Calculated properties

We ran r²SCAN on Au2PtAl (space group P4mm) and found that its Fermi-level density of states is 0.28 per eV per atom.

We ran r²SCAN on UFeB4 (space group Pbam, No. 55) and found that its Fermi-level density of states is 0.52 per eV per atom.

When CrFe14Si (space group Cmmm, No. 65) is calculated with r²SCAN, the Fermi-level density of states is 0.58 per eV per atom.

When Ca2RhPt3Sn4 (space group P-4m2) is calculated with r²SCAN, the Fermi-level density of states is 0.45 per eV per atom.